DFT results

The (11-20) surface of MgPbSSe (P-6m2) (6.0 Å film) was studied in SCAN, where its electron affinity equals 4.3 eV.
The (11-20) face of ZnAlSbTe (R3m) (d_slab = 4.3 Å) was studied in r²SCAN, where its electron affinity equals 3.4 eV.
As measured, PbS (Fm-3m) has an electron affinity of 4.6 eV (300 K). Within r²SCAN, the (110) face of galena (lead sulfide) (d_slab = 10.4 Å) is found to have an electron affinity of 4.2 eV.
Experiment gives HfO2 (phase not stated) an electron affinity of 2.5 eV. Within MS1, the (100) surface of HfO2 (Pmn21) (5.1 Å film) is found to have an electron affinity of 2.1 eV.